tetragonal Zr4Cu3 in I4/mmm, tetragonal by r²SCAN → bulk modulus 117 GPa